Computed values

At the r²SCAN level, cubic Nb₆WRh (Pm3̄, no. 200) shows a ΔHf of -0.14 eV atom⁻¹. At the r²SCAN level, monoclinic Na₂Li₂ZrSe₄ (C2/m, no. 12) shows a ΔHf of -1.45 eV atom⁻¹. According to r²SCAN, KBi(CO3)2 (C2/c) has a ΔHf of -1.60 eV atom⁻¹. At the r2SCAN+rVV10 level, orthorhombic NaLiPaTe₃ (Cmcm, no. 63) shows a ΔHf of -1.10 eV atom⁻¹.